DFT results

* Sc<sub>4</sub>BiSe<sub>3</sub> (space group Pmmm), -1.2% [010] uniaxial strain: HSE06 average volume per atom 21.6 Å³/atom
* FeAlPb (space group I4mm): PBEsol enthalpy of formation 0.27 eV/atom
* thiourea phase V (CH<sub>4</sub>N<sub>2</sub>S), under uniaxial strain of +2.4% in the [001] direction, other dimensions fixed: r2SCAN+D3(BJ) calculated energy band gap 3.72 eV
* Ag<sub>2</sub>ZnF<sub>4</sub> (space group I4/mmm): SG4 average volume per atom 13.9 Å³/atom
* Pd2AuTe6 (space group P-31m, #162), P-31m order with 33% unlike pairs: WC DOS near E<sub>F</sub> (about ±0.4 eV) 0.532 states/eV per atom
* A15 Ta<sub>3</sub>Sn: SG4 enthalpy of formation -0.13 eV/atom
* ZrMo2O8 (space group P-3m1), -1% uniaxial strain along [1-100]: r2SCAN+D3(BJ) (remark: doubtful: it relaxed to a cell whose proportions differ from the given one's by over 8%) calculated energy band gap 3.50 eV
* CsIrS2 (space group P63/mmc): BEEF-vdW elastic Debye temperature θ<sub>D</sub> 272.9 K
* MgHg3S4 (space group R3m), +2% uniaxial strain along [1-100]: TM strain energy per atom 1.059 meV per atom, uniaxial tensile stress (negative in compression) 0.701 GPa
* Sr2Au6In (space group Fm-3m), at 1 GPa: PET-MAD-S 1.6 (machine-learned potential) average volume per atom 23.6 Å³/atom
* CoPt2Ni5 (space group I4/mmm), +1.5% uniaxial strain along [001]: WC total magnetic moment per atom 0.71 Bohr magnetons per atom
* Ag<sub>4</sub>Au<sub>5</sub>Zn (space group P2/m): HSE03+SOC DOS near E<sub>F</sub> (about ±0.2 eV) 0.259 states/eV per atom
* Au3Ag4Zn2In3 (space group P3m1): HSE06 average volume per atom 19.0 Å³/atom
* Ti<sub>5</sub>S<sub>6</sub>Te<sub>4</sub> (space group P3m1): PET-OMat-S (machine-learned potential) (remark: doubtful: it includes the strain energy of another functional's geometry) enthalpy of formation -1.06 eV/atom
* Zr<sub>2</sub>WSi<sub>2</sub> (space group P4/mbm): r²SCAN lattice parameter a 6.698 Å, c 3.796 Å, crystallographic density D<sub>x</sub> 8.239 g/cm^3, mean NN distance 2.562 Å, minimum distance from Si to its nearest neighbors 2.424 Å, longest Si bond length in the first coordination shell 2.795 Å
* In<sub>2</sub>Al<sub>4</sub>N<sub>3</sub>P<sub>3</sub> (space group P3m1), lattice fixed to that of In<sub>2</sub>Al<sub>4</sub>N<sub>3</sub>As<sub>3</sub>: HSE06 calculated energy band gap 0.00 eV